GGA-PBEsol run on CsRbZrF6 (P-3m1), P-3m1 order with 100% unlike pairs finished: energy relative to the P3m1 ordering = 0.102 meV/atom
MACE-MPA-0 (machine-learned potential) run on ordered Hf0.375Zr0.625N (P-6m2), P-6m2 order with 12% unlike pairs finished: energy relative to the P3m1 ordering = 2.345 meV/atom
HSE03 run on YScInN3 (P-3m1), P-3m1 order with 33% unlike pairs (remark: doubtful: it includes the strain energy of another functional's geometry) finished: energy relative to the P3m1 ordering = 1.115 meV/atom
PBE0 run on NaAgCl2 (P-3m1) (remark: doubtful: it includes the strain energy of another functional's geometry) finished: energy relative to the P3m1 ordering = -0.791 meV/atom